First-principles data

Within RPBE, an O vacancy near the SiO2/4H-SiC interface on the polar basal-plane faces (2.6 Å into the amorphous SiO2 from interface 2, the C face, (000-1), of 4H-SiC against SiO2, total charge 0, reaction: Si-Si + H2O → Si-OH + H-Si) (remark: one path at one site in one model; not checked against measurements) is found to have an energy of the reaction-path end point relative to the neutral site and H2O at infinite separation of -0.91 eV.